DFT results

formula	space group	case	method	mean nearest-neighbor separation [Å]	slab thickness d between the centres of the outermost atoms [Å]	shortest interatomic distance [Å]
BN	F-43m	(110) surface, 9.0 Å film	DFT-PBE	1.526	7.681	1.459